First-principles data

LaSc3N in Pm-3m, cubic, oxygen-on-nitrogen substitution (ON), 14.3% O-doped; LDA; mean density of states in a window of roughly ±0.4 eV centred on E_F 1.077 states/eV per atom
Al2PdLi in Fm-3m, cubic; BLYP; mean density of states in a window of roughly ±0.4 eV centred on E_F 0.225 states/eV per atom